DFT results

Mn2Ga2Sn [P-3m1], (10-10) surface, 11.3 Å film | LDA (remark: doubtful: it includes the strain energy of another functional's geometry) | surface energy per unit area 1.77 J/m^2
cubic HfIrCoAl (110) surface [#216], t_film = 8.7 Å | r2SCAN | electronic DOS in a window of about ±0.2 eV centered on the Fermi energy 0.476 states/eV per atom | DOS spin polarization near EF 9.93 % | max. atomic spin moment ms 1.321 μB
cubic MgZrPtAg (110) surface [#216], t_film = 7.0 Å | r2SCAN | E_vac − EF 3.96 eV
tetragonal Co2HfSi2 [#139], iron substitutional on cobalt, 1-in-10 replacement | r2SCAN | electronic DOS in a window of about ±0.4 eV centered on the Fermi energy 0.463 states/eV per atom
tetragonal HfRh6Sb [#123], silver substitutional on rhodium (site 2 of 2), 1-in-24 replacement | BEEF-vdW | electronic DOS in a window of about ±0.4 eV centered on the Fermi energy 0.769 states/eV per atom
monoclinic Ti5VPb2O [#8] | LDA (remark: doubtful: it includes the strain energy of another functional's geometry) | formation energy from the elements -0.76 eV/atom
TaNi2Al [Fm-3m], (110) surface, 6.3 Å film | HSEsol+SOC | calculated energy band gap 0.00 eV; vs lab value: bulk TaNi2Al (Heusler, Fm-3m): band gap = 0 eV (a metal, no gap)
La3Zn2Al, (110)-oriented slab, t ≈ 13 Å, outermost Al atoms replaced with Cd | PBEsol | electronic DOS in a window of about ±0.2 eV centered on the Fermi energy 0.793 states/eV per atom
MgPdGa [P-62m], (10-10) surface, 8.5 Å film | r2SCAN | E_vac − EF 4.24 eV
tetragonal Rb4GaI5 (110) surface [#79], t_film = 15.9 Å | HSE06 | ionization potential 5.13 eV
orthorhombic Sc6Au5Ag (010) surface [#65], t_film = 7.2 Å | r2SCAN | E_vac − EF 3.59 eV
In2GaAl3As6 [P3m1] | HSE06 | calculated widest DOS gap near the Fermi level EF 1.244 eV | calculated gap between the highest occupied and lowest unoccupied levels 1.244 eV
monoclinic W5Cr (110) surface [#12], t_film = 8.9 Å | PBEsol | E_vac − EF 4.08 eV
Zr2TiSnS8 [P2/m], N substituting for S (site 2 of 4), 1 in 16 | r2SCAN+D3(BJ)-ATM+SOC | calculated gap between the highest occupied and lowest unoccupied levels 0.000 eV
monoclinic BiAs3S6 [#11], isolated sheet, layer count 2 | r2SCAN+D3(BJ) | average distance from each atom to its closest neighbor 2.388 angstrom | thickness d from the bottommost to the topmost atom 18.93 angstrom | mean interlayer distance 9.372 angstrom
monoclinic ZnCdV2O7 [#5] | SCAN (remark: doubtful: it includes the strain energy of another functional's geometry) | formation energy from the elements -2.20 eV/atom